According to r2SCAN+rVV10, a-SiO2-ZrO2-CaO (molar ratio 62:22:16) (remark: a learned potential made the glass) has a mass per unit volume of 2.998 g cm⁻³, an E-modulus of 68.2 GPa, an average cation coordination number of 4.72, an average bond length of 1.908 Å and a formation energy E_f of -3.17 eV/atom.
According to r2SCAN+rVV10, a-Ge47Se38Sb15 (remark: a learned potential made the glass) has a mass per unit volume of 5.062 g cm⁻³, an E-modulus of 36.0 GPa, a mean coordination number of 3.14, an average bond length of 2.537 Å and a formation energy E_f of -0.0444 eV/atom.
At the DFT-r2SCAN level, Co78Fe11Zr11 metallic glass (remark: a learned potential made the glass) shows a mass per unit volume of 8.419 g cm⁻³, a mean coordination number of 12.6, an average bond length of 2.594 Å and a formation energy E_f of 0.00272 eV/atom.
At the DFT-r2SCAN level, Co84Ta10W6 metallic glass (remark: a learned potential made the glass) shows a mass per unit volume of 10.99 g cm⁻³, a mean coordination number of 12.6, an average bond length of 2.569 Å and a formation energy E_f of 0.122 eV/atom.
At the r2SCAN+rVV10 level, amorphous Hf83Ti12La5 oxide (remark: a learned potential made the glass) shows a mass per unit volume of 8.653 g cm⁻³, an E-modulus of 145 GPa, an average cation coordination number of 6.37, an average bond length of 2.115 Å and a formation energy E_f of -3.68 eV/atom.
According to r2SCAN+rVV10, a-In2O3-SnO2-WO3 (molar ratio 40.8:36.6:22.5) (remark: a learned potential made the glass) has a mass per unit volume of 6.822 g cm⁻³, an E-modulus of 97.9 GPa, an average cation coordination number of 5.69, an average bond length of 2.092 Å and a formation energy E_f of -1.87 eV/atom.
According to DFT-r2SCAN, Fe61P23Hf16 metallic glass (remark: a learned potential made the glass) has a mass per unit volume of 8.704 g cm⁻³, a mean coordination number of 11.8, an average bond length of 2.648 Å and a formation energy E_f of -0.313 eV/atom.
According to r2SCAN+rVV10, a-SiO2-B2O3-Y2O3 (molar ratio 70.1:22.7:7.1) (remark: a learned potential made the glass) has a mass per unit volume of 2.472 g cm⁻³, an E-modulus of 53.0 GPa, an average cation coordination number of 3.90, an average bond length of 1.672 Å and a formation energy E_f of -2.90 eV/atom.
According to r2SCAN+rVV10, a-SnO2-In2O3-Al2O3-Ga2O3 (molar ratio 45:21.7:19.4:14) (remark: a learned potential made the glass) has a mass per unit volume of 5.680 g cm⁻³, an E-modulus of 111 GPa, an average cation coordination number of 5.20, an average bond length of 2.003 Å and a formation energy E_f of -2.14 eV/atom.
At the r2SCAN+rVV10 level, amorphous Ge40Se52Te8 (remark: a learned potential made the glass) shows a mass per unit volume of 4.641 g cm⁻³, an E-modulus of 22.5 GPa, a mean coordination number of 2.79, an average bond length of 2.451 Å and a formation energy E_f of -0.145 eV/atom.
According to r2SCAN+rVV10, amorphous Y oxide (remark: a learned potential made the glass) has a mass per unit volume of 5.079 g cm⁻³, an E-modulus of 111 GPa, an average cation coordination number of 6.09, an average bond length of 2.282 Å and a formation energy E_f of -3.80 eV/atom.
At the r2SCAN+rVV10 level, a-SiO2-B2O3-Li2O (molar ratio 79.5:15.1:5.4) (remark: a learned potential made the glass) shows a mass per unit volume of 2.165 g cm⁻³, an E-modulus of 52.6 GPa, an average cation coordination number of 3.70, an average bond length of 1.596 Å and a formation energy E_f of -2.85 eV/atom.
According to r2SCAN+rVV10, a-Hf0.55Al0.45ON0.52 (remark: a learned potential made the glass) has a mass per unit volume of 7.342 g cm⁻³, an E-modulus of 170 GPa, an average cation coordination number of 5.25, an average bond length of 2.019 Å and a formation energy E_f of -2.79 eV/atom.
At the r2SCAN+rVV10 level, a-Te72In20Ge8 (remark: a learned potential made the glass) shows a mass per unit volume of 5.641 g cm⁻³, an E-modulus of 22.0 GPa, a mean coordination number of 2.90, an average bond length of 2.816 Å and a formation energy E_f of -0.116 eV/atom.
At the r2SCAN+rVV10 level, a-ZrO2-SiO2-Al2O3 (molar ratio 61.8:33.5:4.7) (remark: a learned potential made the glass) shows a mass per unit volume of 4.238 g cm⁻³, an E-modulus of 110 GPa, an average cation coordination number of 5.42, an average bond length of 1.986 Å and a formation energy E_f of -3.37 eV/atom.
At the r2SCAN+rVV10 level, a-ZrO2-TiO2 (27 mol% TiO2, balance ZrO2) (remark: a learned potential made the glass) shows a mass per unit volume of 5.097 g cm⁻³, an E-modulus of 146 GPa, an average cation coordination number of 6.33, an average bond length of 2.089 Å and a formation energy E_f of -3.56 eV/atom.